Simulation summary

Crystal; System; Functional; Remark; Result
gaseous LaI3; name: lanthanum triiodide; binary-encounter-Bethe (BEB) theory on Hartree-Fock orbitals with an ωB97M-V threshold; "not checked against measurements; Hartree-Fock's electronic state may differ from DFT's"; "peak electron-impact total ionization cross section (TICS) 20.6 Å²; position of the maximum in the electron ionisation cross-section 54 eV"
gaseous TaClBr; name: bromochlorotantalum; binary-encounter-Bethe (BEB) theory on Hartree-Fock orbitals with an ωB97M-V threshold; "not checked against measurements; Hartree-Fock's electronic state may differ from DFT's; a ground state's spin is unsure"; "peak electron-impact total ionization cross section (TICS) 12.7 Å²; position of the maximum in the electron ionisation cross-section 62 eV"
gaseous [CuF]2; name: copper monofluoride dimer; binary-encounter-Bethe (BEB) theory on Hartree-Fock orbitals with an ωB97M-V threshold; "not checked against measurements; its ionization threshold is unsure; Hartree-Fock's electronic state may differ from DFT's"; "peak electron-impact total ionization cross section (TICS) 8.21 Å²; position of the maximum in the electron ionisation cross-section 140 eV"
gaseous Ni(CO)3; name: tricarbonylnickel; binary-encounter-Bethe (BEB) theory on Hartree-Fock orbitals with an ωB97M-V threshold; "not checked against measurements; its ionization threshold is unsure; Hartree-Fock's electronic state may differ from DFT's"; "peak electron-impact total ionization cross section (TICS) 10.9 Å²; position of the maximum in the electron ionisation cross-section 110 eV"
gaseous ZnCl2(PMe3); name: dichloro(trimethylphosphine)zinc; binary-encounter-Bethe (BEB) theory on Hartree-Fock orbitals with an ωB97M-V threshold; not checked against measurements; "peak electron-impact total ionization cross section (TICS) 20.4 Å²; position of the maximum in the electron ionisation cross-section 74 eV"
gaseous Ir(C5Me5)(C2H4); name: (ethylene)(pentamethylcyclopentadienyl)iridium; binary-encounter-Bethe (BEB) theory on Hartree-Fock orbitals with an ωB97M-V threshold; "not checked against measurements; Hartree-Fock's electronic state may differ from DFT's"; "peak electron-impact total ionization cross section (TICS) 35.5 Å²; position of the maximum in the electron ionisation cross-section 74 eV"
gaseous i-C3F7; name: heptafluoroisopropyl radical; binary-encounter-Bethe (BEB) theory on Hartree-Fock orbitals with an ωB97M-V threshold; -; peak electron-impact total ionization cross section (TICS) 10.2 Å²
gaseous SiMeCl; name: chloro(methyl)silicon; binary-encounter-Bethe (BEB) theory on Hartree-Fock orbitals with an ωB97M-V threshold; not checked against measurements; "peak electron-impact total ionization cross section (TICS) 9.62 Å²; position of the maximum in the electron ionisation cross-section 64 eV"